r2SCAN run on orthorhombic Au1 Ca1 La1 Ni1 (No. 38) finished: ΔH_f = -0.49 eV atom⁻¹
r2SCAN+D3(BJ) run on orthorhombic ordered Cs0.25K0.75Cl (No. 65) finished: ΔH_f = -2.28 eV atom⁻¹
PBEsol run on rhombohedral Al1 As5 Ga2 In2 (No. 160) finished: ΔH_f = -0.26 eV atom⁻¹
revTPSS run on trigonal Cu2 Mo1 Ti3 (No. 164) (remark: doubtful: it includes the strain energy of another functional's geometry) finished: ΔH_f = -0.07 eV atom⁻¹
r2SCAN+D3(BJ) run on rhombohedral Al3 Pd1 Sc2 (No. 166) finished: ΔH_f = -0.76 eV atom⁻¹
HSE06 run on tetragonal Ba3 Ca1 N2 O1 (No. 123) finished: ΔH_f = -0.84 eV atom⁻¹
PBEsol run on trigonal As2 Ca1 O6 (No. 162) finished: ΔH_f = -1.82 eV atom⁻¹
PBEsol run on tetragonal ordered Sn0.375Ge0.625 (No. 121) finished: ΔH_f = 0.13 eV atom⁻¹
MS1 run on rhombohedral Ba1 S3 Zr1 (No. 167) finished: ΔH_f = -1.98 eV atom⁻¹
HSE06 run on trigonal Cd2 Mg1 O6 Zn3 (No. 156) finished: ΔH_f = -1.52 eV atom⁻¹
HSE06 run on tetragonal In2 Pd1 Rh1 (No. 123) (remark: doubtful: it includes the strain energy of another functional's geometry) finished: ΔH_f = -0.67 eV atom⁻¹
r2SCAN run on tetragonal Ag1 Mg1 Sr4 (No. 123) finished: ΔH_f = -0.09 eV atom⁻¹
LDA run on tetragonal Bi3 K1 Mg4 (No. 123) finished: ΔH_f = -0.37 eV atom⁻¹
PET-OMAD-S (machine-learned potential) run on rhombohedral Ge1 Sb1 Te3 (No. 160) (remark: doubtful: it includes the strain energy of another functional's geometry) finished: ΔH_f = -0.05 eV atom⁻¹
r2SCAN run on monoclinic Co3 Fe1 Mn2 Si6 (No. 12) finished: ΔH_f = -0.31 eV atom⁻¹
HSE06 run on orthorhombic Mo5 Nb3 (No. 38) finished: ΔH_f = -0.09 eV atom⁻¹